Calculated properties

KSrHfBiO₆ (F-43m, cubic) ((111) in-plane biaxial strain of +1.5%) was studied in GLLB-SC (remark: doubtful), where its directionally averaged hole effective mass (harmonic mean) equals 1.958 m₀. Cd₄HgSe₅ (I-4m2, tetragonal) was studied in DFT (r2SCAN), where its directionally averaged hole effective mass (harmonic mean) equals 0.172 m₀. Within DFT (PBEsol), Nb2O5 (Pmmn) is found to have a directionally averaged hole effective mass (harmonic mean) of 2.172 m₀. Within DFT (LDA), Ca₂ScTaO₆ (Pmm2, orthorhombic) (remark: doubtful) is found to have a directionally averaged hole effective mass (harmonic mean) of 1.443 m₀. Within DFT (PBE), a 2D form of As₄Se₃S₃ (uniaxial ε = +2% along the shortest lattice translation) (remark: doubtful) is found to have a directionally averaged hole effective mass (harmonic mean) of 1.393 m₀. Sr₂BiTaO₆ (Pmm2, orthorhombic) was studied in vdW-DF-C09 (remark: doubtful), where its directionally averaged hole effective mass (harmonic mean) equals 1.083 m₀. GaP ((110) in-plane biaxial strain of +1%) was studied in DFT (LDA), where its directionally averaged hole effective mass (harmonic mean) equals 0.195 m₀, its strain energy Es equals 2.390 meV atom⁻¹ and its average in-plane stress (tensile positive) equals 1.918 GPa. In experiments on unstrained GaP (zincblende, F-43m), the hole mass is 0.5 m_e (300 K). Within DFT (PBEsol), CdZn4S5 (R3m) (+3% shear strain between [0001] and [1-100]) is found to have a directionally averaged hole effective mass (harmonic mean) of 0.511 m₀, a strain energy Es of 1.379 meV atom⁻¹ and a shearing stress of 0.727 GPa.